{"compound": "a single Pd adatom at an A step (with a square microfacet) of Re(0001)", "method": "r2SCAN+rVV10", "distance to the nearest Re atom (at the step's foot) [Å]": 2.65, "Bader charge (at the step's foot) [e]": -0.36, "magnitude of its Hirshfeld spin moment (at the step's foot) [μB]": 0.00}
{"compound": "bare Ni(111) surface", "system": "ordered monolayer of the carboxylic acid C3H6O2 (R-COOH → RCOO* + ½ H2, R = ethyl), surface density 4.81 molecules per nm², 1 in each cell", "method": "BEEF-vdW on rev-vdW-DF2 geometries", "remark": "not checked against measurements; uncertain by about 0.2 μB", "change in the ferromagnetic slab's spin moment on coating [μB per molecule]": 0.2}
{"compound": "amorphous 1:1:4 indium-gallium-zinc oxide", "system": "Zn atom (bonded to 5 O at 2.01 to 2.15 Å), sample 5, generated by quenching, no defect introduced", "method": "r2SCAN with semicore states", "remark": "such values missed their lab check; a learned potential made the glass", "quadrupole coupling C_Q of ⁶⁷Zn [MHz]": 19.0}
{"compound": "inward migration of atomic nitrogen at the (110) surface of niobium", "system": "1.6 × 10¹⁴ N atoms/cm², from the preferred adsorption site to the preferred site up to 2.15 Å below the surface", "method": "BEEF-vdW on rescaled rev-vdW-DF2 geometries", "remark": "the same calculation in rev-vdW-DF2 missed its lab check", "overall barrier (without zero-point energy) [eV]": 1.24}
{"compound": "Si3H8/C54-TiSi2(111) (Si termination, F precoverage 13.2 nm⁻²)", "system": "slab area 1.36 × 10⁻¹⁴ cm² per cell", "method": "optB88-vdW//rev-vdW-DF2", "remark": "the same calculation in rev-vdW-DF2 missed its lab check on clean surfaces; the surface itself rearranges; the layer rearranges into a lower form than its reference; it may split as it lands; the layer has a lower arrangement that the search missed; the search may have missed a lower arrangement of the layer; may include a further rebuilding of the surface; the layer is metastable", "adsorption energy (negative if bound) [eV]": -0.56}
{"compound": "amorphous In-Ga-Zn oxide (In:Ga:Zn = 2:1:3)", "system": "Zn atom (bonded to 5 O; 3.70 Å from the defect) at interstitial H (charge +1; as a hydroxyl; nearest metals Ga at 2.4 Å, In at 2.5 Å, Zn at 2.6 Å, Zn at 2.7 Å and In at 3.2 Å)", "method": "r2SCAN", "remark": "such values missed their lab check; a learned potential made the glass; includes a lasting rearrangement of the glass", "quadrupole coupling C_Q of ⁶⁷Zn [MHz]": 16.7, "field-gradient asymmetry η": 0.43}
{"compound": "one adsorbed Sb atom on the bare (110) surface of RuAl", "method": "rev-vdW-DF2", "remark": "the same calculation in r2SCAN+rVV10 missed its lab check on barriers", "hopping diffusion barrier in the easiest direction [eV]": 0.672}
{"compound": "IrCl(CO)3* → Ir(CO)3* + Cl* on Si-terminated IrSi(011) (b < a < c) with 7.6 I nm⁻² preadsorbed", "system": "slab area 1.57 × 10⁻¹⁴ cm² per cell", "method": "RPBE//rev-vdW-DF2", "remark": "the saddle has no imaginary mode on a rigid slab; the layer rearranges into a higher form than its reference, and a lower one may exist; it binds differently on the clean surface", "energy of the transition state less that on the clean surface, both relative to the gas [eV]": 4.93}
{"compound": "initially unpassivated silicon (111), 2×2 adatom model with rest atoms, after adsorbing 15.6 fluorine atoms per nm²", "system": "reaction F(g) → F(surface), periodic surface cell, 1.53 nm² in area", "method": "r2SCAN+rVV10", "remark": "this method missed its lab check on metals; a rebuilt layer, which a real surface needn't reach", "mean reaction energy (from zero up to this coverage) [eV]": -5.32}
{"compound": "single Br-for-Mo substitution 2.3 Å deep in the Mo/Si-terminated (110) slab of tetragonal MoSi2", "system": "bromine relaxes away from the ideal site", "method": "rev-vdW-DF2", "remark": "this method missed its lab check on pure metals; a host atom moved far off its site; metastable, as a structure with a displaced host atom lies over 1 eV lower", "substitution energy (Br taken from gaseous HBr minus ½ H2, Mo returned to solid Mo) [eV]": 4.99, "segregation energy (from the like site 4.6 Å deep, negative if this site is favored) [eV]": -1.98}
{"compound": "c-boron nitride", "system": "(Si_B + V_B) complex, charge -2, atom: N with 2 B at 1.46 Å and 1 Si at 1.61 Å, 1.6 Å from the defect", "method": "r2SCAN ΔSCF", "remark": "such values missed their lab check", "core-level N 1s binding-energy shift (relative to the perfect crystal) [eV]": -3.11, "initial-state part of the N 1s shift (relative to the perfect crystal) [eV]": -3.32, "final-state (screening) part of the N 1s shift (relative to the perfect crystal) [eV]": 0.21}
{"compound": "fcc Ag", "system": "Be on Ag's site", "method": "RPBE", "remark": "the same calculation in PBEsol missed its lab check", "relaxation volume [Å³]": -9.0, "slope of the formation energy with tensile biaxial strain in the (111) plane [meV/%]": 48, "slope of the formation energy with tensile strain under uniaxial stress along [100] [meV/%]": 7}
{"compound": "bare monoclinic HfO2(-111)", "system": "reaction Sn(NMe2)4 → Sn(NMe2)3* + NMe2* (dissociative adsorption), 1.31 nm² cell", "method": "ωB97M-V//r2SCAN+rVV10", "remark": "r2SCAN+rVV10 missed its lab check on barriers; a higher saddle may lie on the way; a lower path may exist; crowded by its periodic images; the saddle covers only a later part of the step; the saddle covers only part of the step", "reverse barrier [eV]": 0.11}
{"compound": "AlN with dual cation substitution by Sr (12.5%) and Ge (12.5%) in the layered-hexagonal (h-BN-type) phase, layers held planar", "system": "σ = 0, single SQS configuration, Al36Sr6Ge6N48", "method": "LDA", "remark": "not checked against measurements", "energy relative to the wurtzite phase [meV per formula unit]": 292.1}
{"compound": "an extra Co atom in amorphous La2O3", "system": "mean over cells' lowest sites", "method": "r2SCAN+rVV10 on r2SCAN geometries", "remark": "not checked against measurements; a learned potential made the glass; charge or spin leaves the guest in some cells; an electronic state is unsure", "transition level above valence band (+3/+2) [eV]": 0.63}
{"compound": "Ir(111), with a quarter layer of O in fcc hollows (2×2)", "system": "C atom (bonded to 3 H and N) of intact adsorbed HNEtMe, coverage 0.98 per nm²", "method": "r2SCAN+rVV10", "shortest bond length C-H [Å]": 1.08, "longest bond length C-H [Å]": 1.09, "bond length C-N [Å]": 1.48, "height above the adsorbate-free surface's top heavy atom [Å]": 1.8}